Calculated properties

Task: estimate the LDA result for BSH (P2₁/m) (on the lattice of BSF) (remark: without LO-TO splitting).
Answer: highest phonon wavenumber at q = 0 (without LO–TO splitting) 2534 cm-1

Task: estimate the GGA-PBEsol result for In2Al5As6Sb (R3m) (remark: without LO-TO splitting).
Answer: highest phonon wavenumber at q = 0 (without LO–TO splitting) 362 cm-1

Q: What does r²SCAN give for IrBa (R3̄m) (remark: without LO-TO splitting)?
A: The highest phonon wavenumber at q = 0 (without LO–TO splitting) is 124 cm-1.

Task: estimate the GGA-PBEsol result for Co3Zn (P4/mmm) (remark: without LO-TO splitting).
Answer: highest phonon wavenumber at q = 0 (without LO–TO splitting) 278 cm-1

Task: estimate the HSE result for LaCu2Al (R-3m) (remark: without LO-TO splitting).
Answer: highest phonon wavenumber at q = 0 (without LO–TO splitting) 293 cm-1

Task: estimate the r²SCAN result for barium nickel trioxide (BaNiO₃) (P6₃mc) (+2% biaxial strain in the (0001) plane, other dimensions held) (remark: doubtful; without LO-TO splitting).
Answer: highest phonon wavenumber at q = 0 (without LO–TO splitting) 636 cm-1

Q: What does HSE give for AlTiIrNb (F4̄3m) (on the lattice of NbIrCuAl) (remark: without LO-TO splitting)?
A: The highest phonon wavenumber at q = 0 (without LO–TO splitting) is 354 cm-1.

Q: What does GGA-PBEsol give for Sn₂K₂PSb (P3m1) (on the lattice of Rb2Sn2PSb) (remark: without LO-TO splitting)?
A: The highest phonon wavenumber at q = 0 (without LO–TO splitting) is 261 cm-1.

Task: estimate the r²SCAN result for Au₄Si (I4̄2m) (-1.5% uniaxial strain along [110]) (remark: without LO-TO splitting).
Answer: highest phonon wavenumber at q = 0 (without LO–TO splitting) 317 cm-1

Task: estimate the r²SCAN+D3(BJ) result for H₃SBr (R3m) (+3% uniaxial strain along [1-100], other dimensions held) (remark: doubtful: it relaxed to a cell whose proportions differ from the given one's by over 8%; without LO-TO splitting).
Answer: highest phonon wavenumber at q = 0 (without LO–TO splitting) 2177 cm-1

Q: What does GGA-PBEsol give for CaRbCsI₄ (I4mm) (remark: without LO-TO splitting)?
A: The highest phonon wavenumber at q = 0 (without LO–TO splitting) is 196 cm-1.

Task: estimate the r²SCAN result for SrAgIn (Imm2) (-2.25% biaxial strain in the (001) plane, other dimensions held) (remark: without LO-TO splitting).
Answer: highest phonon wavenumber at q = 0 (without LO–TO splitting) 147 cm-1

Q: What does LDA give for CdCs₂Cl₂Br₂ (I4/mmm) (remark: without LO-TO splitting)?
A: The highest phonon wavenumber at q = 0 (without LO–TO splitting) is 246 cm-1.

Task: estimate the PET-MAD-S 1.6 (machine-learned potential) result for MoTa₂NbB₄ (Amm2) (remark: without LO-TO splitting).
Answer: highest phonon wavenumber at q = 0 (without LO–TO splitting) 639 cm-1

Task: estimate the HSE result for Al₂Cu₂MgBa (P3̄m1) (remark: without LO-TO splitting).
Answer: highest phonon wavenumber at q = 0 (without LO–TO splitting) 296 cm-1

Task: estimate the r²SCAN result for hcp Ag (P63/mmc) (+1.5% shear strain between [11-20] and [0001]) (remark: without LO-TO splitting).
Answer: highest phonon wavenumber at q = 0 (without LO–TO splitting) 161 cm-1